DFT results

HSE06 on r2SCAN geometries run on amorphous indium gallium zinc oxide with an atomic ratio of In:Ga:Zn = 2:1:2, Ga atom (bonded to 4 O at 1.80 to 1.88 Å), defect-free quenched configuration #7 (remark: such values missed their lab check; a learned potential made the glass) finished: C_Q (e²qQ/h) of ⁷¹Ga = -16.3 MHz
r2SCAN run on cubic lithium fluoride (Fm-3m, cubic), cleavage along the (111) plane, interlayer spacing 1.15 Å at the cut, Li termination on one face and F on the other (remark: not checked against measurements; a lower structure may be missing; may depend on the slab's thickness) finished: relaxed cleavage energy (sum over both faces, 1×1 cell) = 9.49 J/m²
r2SCAN+rVV10 run on amorphous SiO2 with 4.1 × 10¹⁴ F atoms/cm², etch step (*O)3SiF + HF(g) → (*O)2SiF2 + *OH (HF breaking the Si-O back bond), Si site with initial bond lengths Si-F 1.56 Å and Si-O 1.61, 1.62, 1.64 Å, breaking the 1.64 Å bond, 1.45 nm² cell (remark: one patch of a glass that a learned potential made; one site of one small amorphous model; the surface is metastable, as it has a lower form; charges from the smooth valence density) finished: q_Bader(reacting O) at the TS = -1.56 e, q_Bader(reacting Si) at the TS = 3.27 e, q_Bader(reacting F) at the TS = -0.79 e, q_Bader(reacting H) at the TS = 0.70 e
rev-vdW-DF2//r2SCAN+rVV10 run on GaN (0001) face bearing NH3 on one in four first-layer Ga atoms and NH2 on all the others, once Br has displaced 5.7 NH2/nm², reaction NH2(surface) + HBr(g) → Br(surface) + NH3(g), lateral cell area of 1.05 nm² (remark: not checked against measurements; a rebuilt layer, which a real surface needn't reach; the polar slab has an unscreened field) finished: cumulative average reaction energy up to this coverage, starting from zero = -0.90 eV, average ΔE of reaction over the coverage range from 2.9 per nm² to the present coverage = -0.73 eV
RPBE ΔSCF on r2SCAN+rVV10 geometries run on Ir(111) with one fcc-bound O atom per four top-layer Ir atoms (2×2 periodicity), O atom (in C3CoNO4; bonded to C; O-C 1.13 Å) of reacted Co(CO)3(NO) (split into C2CoNO3 (on Ir) and CO (on Ir and O)), adsorbate coverage of 0.98 per nm² (remark: its lab check passed, but had no case like this; other products may be lower; a charge-transfer final state, so the main line may lie higher) finished: EB(O 1s) (EF = 0, calibrated to one experimental line) = 532.74 eV
PBEsol run on pristine Ru(0001), band of the rock of CH3 bonded to Ru and Si (the 2nd highest in wavenumber of 3 such; one mode per cell) at the reacting site after the step SiHMe3 → SiMe3* + H*, lateral cell size 1.0 nm² (remark: such values missed their lab check in r2SCAN+rVV10; the product may have lower forms) finished: harmonic vibrational wavenumber ν̃ = 728 cm⁻¹
HSE06 run on alpha-alumina (R-3c, rhombohedral), C atom occupying an Al lattice site complexed with a La atom occupying an Al lattice site, charge 0, spin 1/2, about C1 symmetry, nucleus: La with 10 O at 2.11 to 2.97 Å, part of the defect, 3.17 Å from the atom with the most spin (remark: the isotropic part lacks core polarization) finished: ¹³⁹La Fermi contact hyperfine coupling = 4.36 MHz, lanthanum-139 axial hyperfine parameter b (with A∥ = a + 2b) = 1.78 MHz
PBE0-D3(BJ)//ωB97X-D3(BJ) run on gas-phase dissociative electron attachment e⁻ + Sc(tBu)Cl2 → Sc(tBu)Cl + Cl⁻ (remark: not checked against measurements) finished: thermochemical threshold at 0 K = 1.78 eV
r2SCAN on HSE06 geometries run on bixbyite yttrium oxide, Si atom occupying an Y lattice site complexed with a Si atom occupying an Y lattice site, charge +1, spin 1/2, on the Y site with 6 O at a mean 2.28 Å and the Y site with 6 O at a mean 2.28 Å, about C1 symmetry, nucleus: Si with 4 O at 1.66 to 1.69 Å, part of the defect, 3.78 Å from the atom with the most spin (remark: this charge is never the stable one; the isotropic part lacks core polarization) finished: isotropic ²⁹Si hyperfine parameter A_iso = -24.1 MHz, anisotropic ²⁹Si hyperfine constant b (A∥ = a + 2b) = -0.76 MHz
r2SCAN+rVV10 run on bilayer of PtSSe (S-Pt-Se from the bottom) in AbC AbC stacking, sites labeled bottom to top, uppercase for anions and lowercase for cations (remark: not checked against measurements) finished: calculated energy gap = 0.87 eV
optB88-vdW//rev-vdW-DF2 run on AlCl3 on the Al-terminated (100) surface of NiAl (remark: the same calculation in rev-vdW-DF2 missed its lab check) finished: adsorbate binding energy (negative = attractive) = -2.80 eV, formation energy relative to Al(s), HCl(g) and H2(g) = -6.09 eV
transition-state theory on rev-vdW-DF2//r2SCAN+rVV10 run on glassy ZrF4, ligand transfer F* + Si(CH3)4 → CH3* + SiF(CH3)3, which hands CH3 to a top Zr atom (originally bonded to 6 F), lateral cell area of 1.39 nm² (remark: r2SCAN+rVV10 missed its lab check on barriers; one site of one small amorphous model) finished: lg(k/s⁻¹) at 150 °C, reactant already adsorbed = -7.7, lg(k/s⁻¹) at 250 °C, reactant already adsorbed = -4.1, lg(k/s⁻¹) at 350 °C, reactant already adsorbed = -1.6
LAK with a full core hole on r2SCAN geometries run on amorphous indium gallium zinc oxide with an atomic ratio of In:Ga:Zn = 2:3:1, O atom (of a hydroxyl; neighbours Zn at 2.02 Å (which has 4 O), In at 2.19 Å (6 O), In at 2.25 Å (6 O); H at 1.017 Å; 1.02 Å from the defect) at interstitial H (charge +1; as a hydroxyl; nearest metals Ga at 2.5 Å, In at 2.6 Å, Zn at 2.7 Å, In at 2.8 Å and Ga at 2.8 Å) (remark: such values missed their lab check; a learned potential made the glass) finished: chemical shift of the O K absorption edge onset vs. the same atom with the defect absent = 1.71 eV, O K-edge absorption centroid shift relative to the same atom without the defect = 1.42 eV
LDA run on (Sc,V)-codoped HfO2 in the non-polar Pbcn phase, with Sc on 6.25% and V on 6.25% of cation sites, fully relaxed Hf28Sc2V2O64 supercell, one special quasi-random structure (remark: not checked against measurements) finished: shortest pseudocubic lattice parameter = 4.854 Å, intermediate pseudocubic lattice constant = 5.112 Å, maximum pseudocubic lattice parameter = 5.620 Å
HSE06 ΔSCF on r2SCAN+rVV10 geometries run on β-Si3N4(0001) with 6.0 NH2 and 6.0 NH per nm², N atom (in C6H18N3Zr; bonded to 2 H and Zr; accepting an H bond from N) of the adsorbed product of the step N-Zr(NEtMe)3* + NH3 → N-Zr(NH2)(NEtMe)2* + HNEtMe (earlier: Zr(NEtMe)4 binds at N-H and loses NEtMe as HNEtMe), coverage 0.67 per nm² (remark: its lab check passed, but had no case like this; the product may have lower forms) finished: binding energy Eb of the nitrogen 1s level with respect to the vacuum level of the surface without adsorbates (calibrated to one measured line) = 401.12 eV, ΔBE(N 1s) vs. the substrate peak = 0.69 eV
PBEsol run on Sn-doped Sr5Ti4O13 (Ruddlesden-Popper phase, 2 Ti replaced per 2 formula units), lowest arrangement found, stress-free, space group Cc, the ideal Ruddlesden-Popper cell's axes a ≤ b, single domain at 0 K and fixed strain (remark: the same calculation in r2SCAN+rVV10 missed its lab check; functionals disagree on whether it's polar; seems to include a switch that may be irreversible; the cell is polar, so this may be a frozen ferroelectric's response) finished: b-axis large-signal dielectric constant κ for a ±1 MV/cm field swing = 152, P_ind along b (E = 1 MV/cm, stiffer sense) = 9.47 μC cm⁻², stored energy density U under an electric field of 1 MV/cm in the less polarizable sense along b = 4.13 J/cm³, induced dipole moment per unit volume at 1 MV/cm along the dielectrically softer sense of b = 17.20 μC cm⁻², dielectric energy density at 1 MV/cm applied in the more easily polarised sense of the b axis = 5.36 J/cm³